With r2SCAN+rVV10, we obtain for CaPt3Ge [P4mm] a spin polarisation of the current, negative for the minority spin of 0.00 %, a root-mean-square Fermi velocity of 7.54 10⁵ m/s, a lowest plasma frequency of any direction of 4.21 eV, a resistivity times mean free path of 19.0 10⁻¹⁶ Ω m², a resistivity times mean free path, along the best axis of 14.9 10⁻¹⁶ Ω m² and a resistivity times mean free path, along the worst axis of 21.9 10⁻¹⁶ Ω m².